Computed values

- anatase TiO2 (I41/amd), Co on Ti's site, charge +1, spin 1, about Cs symmetry, nucleus: Ti with 6 O at 1.93 to 1.97 Å, 3.72 Å from the atom with the most spin: PBEsol on HSE06 geometries (remark: not checked against measurements; a lower, rearranged state exists; another electronic state than HSE06's) quadrupole coupling constant eQV_zz/h for titanium-47 10.7 MHz